{"compound": "MoP", "space_group": "P6̄m2", "system": "(101̄0) cleavage, structure type: WC, bulk layer spacing at the cut: 1.87 Å, terminations of the two faces: P/Mo", "method": "DFT (r2SCAN)", "number of broken bonds per unit area [per nm²]": 19.4, "elastic stiffness C′_33 (x′_3 along the plane normal) [GPa]": 366}